DFT results

crystal, space group, case, functional, remark, result
V2MnFe, P4/mmm, "(1 1 0) slab, 4.0-Å-thick slab", MACE-MPA-0 (machine-learned potential), -, surface energy per unit area 2.42 J/m²
TaWMo2, Fm-3m, -, DFT-PBEsol, -, density of states within about 0.2 eV of the Fermi energy 0.454 states/eV per atom; mean carrier speed at the Fermi energy 7.352 10⁵ m/s
AlInO3, P63/mmc, "(10-10) slab, 11.3-Å-thick slab", DFT-PBE, -, IP 5.54 eV
Y3ScIn4Al4N12, P3m1, "neutral In-site vacancy (V_In) (site 1 of 2), supercell size: 24 atoms", DFT-PBEsol, "doubtful: the moment doesn't fit the electron count, so bands are partly filled on this k-mesh", calculated largest spacing between adjacent energy levels near the Fermi level 1.444 eV; calculated E_LUMO − E_HOMO 0.000 eV